First-principles data

ωB97M-V//ωB97X-D3(BJ) predicts that the protolysis reaction IrF₆(g) + HN(CH₃)₂(g) → Ir(N(CH₃)₂)F₅(g) + HF(g) has a Eckart tunneling factor at the highest transition state (100 °C, quartet path) of 1, a Eckart tunneling factor at the highest transition state (200 °C, quartet path) of 1, a Eckart tunneling factor at the highest transition state (300 °C, quartet path) of 1 and a Eckart tunneling factor at the highest transition state (400 °C, quartet path) of 1.
r2SCAN+rVV10 predicts that a free-standing (101)-oriented anatase TiO₂ film (I41/amd, 2 cation layers thick) (bare) (remark: not checked against measurements) has a mean cation–O bond length for 2-coordinate O at the surface of 1.82 Å, an average Bader charge of 2-fold coordinated surface O of -1.02 e, a mean cation–O bond length for 3-coordinate O at the surface of 1.96 Å and an average Bader charge of 3-fold coordinated surface O of -1.21 e.
r2SCAN+rVV10 predicts that one Hf atom on free-standing monolayer 1H-WS2 with a vacancy of one W and all its six S neighbours (where it lands) (remark: this method missed its lab check) has a perpendicular distance from the mid-plane of the sheet of 0.73 Å.
r2SCAN on HSE06 geometries predicts that a P_N center in wurtzite AlN (P6₃mc) (charge +1, spin 1/2, about C3v symmetry, nucleus: N with 4 Al at 1.88 to 1.91 Å, 3.15 Å from the atom with the most spin, mean of 3 alike) has a ¹⁴N NQCC of 0.20 MHz and a Voronoi atomic spin population ρ of 0.048 electrons.
rev-vdW-DF2 gives N_ad on the (101̄0) face of Ru (1.4 N atoms/nm², most stable site) a height of the nitrogen atom over the uppermost atoms of the pristine surface of 0.90 Å, a shortest N–Ru distance of 1.91 Å and a N Bader charge of -0.81 e.
rev-vdW-DF2 gives SiF₃N(CH₃)₂ on the Ni/Si-terminated (111) surface of NiSi a ΔZPVE on adsorption of 0.03 eV, a Bader charge on the adsorbate (net) of -0.05 e, an adsorption-induced work function change at a coverage of one adsorbate per 1.16 nm² of -0.84 eV and a wavenumber of the stiffest harmonic adsorbate mode of 3033 cm⁻¹.
PBEsol on r2SCAN geometries predicts that a Wᵢ center in MoSi₂ (I4/mmm) (remark: not checked against measurements; may not be converged with the cell's size; it pushes an atom of Mo off its site) has a dissolution energy of W, referenced to bulk W of 7.95 eV.
PBE0-D3(BJ)//ωB97X-D3(BJ) predicts that dissociative electron capture by gaseous W(NH₂)₃ to form the W(NH₂)₂⁻ anion and neutral NH₂ (remark: not checked against measurements) has a thermodynamic threshold energy at 0 K of 3.55 eV.
r²SCAN gives vacant O site in amorphous Ga₂O₃ (180-atom sample no. 8, Fermi level at the conduction band minimum, against ½O2) (remark: a learned potential made the glass; not checked against measurements) a formation plus migration energy for long-range diffusion, from the lowest-energy site, charge state +2 of 5.18 eV.
r2SCAN+rVV10 predicts that an unsupported 8-cation-layer (011) slab cleaved from ferroelectric o-Hf₀.₅Zr₀.₅O₂ (Pca21) (polar axis c, Hf and Zr in alternate planes, at +1.5% biaxial strain, bare, faces named by its polarization as cut) (remark: not checked against measurements; the film left that phase as it relaxed, and what it became depends on the search) has an excess stress per surface in the direction of the 5.33 Å cell edge (positive values tensile) of -5.29 N/m, an excess stress per surface transverse to the 5.33 Å cell edge (positive values tensile) of 8.53 N/m and a per-face excess shear stress magnitude along the 5.33 Å cell vector of 0.11 N/m.
dielectric-dependent range-separated hybrid r2SCAN gives an adatom of Sc on free-standing monolayer 2H-WSe2 (remark: such values missed their lab check) a double donor level (2+/+) above E_v of 0.37 eV, a double donor level (2+/+) below E_c of 2.21 eV and a (+2/+1) transition level referenced to vacuum of -5.40 eV.
r2SCAN+rVV10 gives SiHMe3 adsorbed on β-Si3N4(0001) with 6.0 OH and 6.0 NH per nm² (coverage 0.67 per nm², intact) (remark: the surface is metastable, as it has a lower form) a surface preparation energy (distortion to the adsorption geometry) of 0.02 eV, an adsorbate deformation energy of 0.02 eV, an interaction energy between the deformed adsorbate and the deformed surface of -0.62 eV and a nonlocal dispersion contribution to the adsorption energy of -0.33 eV.
r2SCAN+rVV10 predicts that MoF6 adsorbed on bare Co(0001) slab (0.84 nm² cell) has a nearest-neighbour distance from the molecule's F to surface Co of 2.01 Å, an adsorption-induced elongation of the molecule's longest-stretched Mo-F bond of 9 % and a net charge of the adsorbed molecule by Bader charge analysis of -1.01 e.
B3LYP-D4/C-PCM predicts that the intermediate in the aqueous cleavage of the Ga-Sb bond of Ga(OH)2(H2O)-SbH2 (a cluster model of GaSb) by acid hydrolysis with H3O⁺ (3 further explicit waters, etchant at 1 mol/L, hydrolysis; at this point: with the bond whole and no new group other than water on the metal) has a Ga(central)–Sb(leaving) bond length of 2.660 Å.
HISS predicts that interstitial chlorine in amorphous InGaZnO₄ quenched at 3 K/ps (at a site where it rests at charge -1 as a chloride ion, with Cl bonded to Ga at 2.56 Å, Zn at 2.78 Å, Zn at 2.79 Å, Fermi level at the conduction band minimum, against ½Cl2) (remark: a learned potential made the glass; not checked against measurements; one site in one model) has a formation energy at charge -1 of -1.11 eV.
r2SCAN+rVV10//rev-vdW-DF2 gives CCO* dissociation to C2* + O* at the (321) surface of molybdenum (remark: the same calculation in rev-vdW-DF2 missed its lab check) a reaction barrier measured from the adsorbed reactant of 0.30 eV.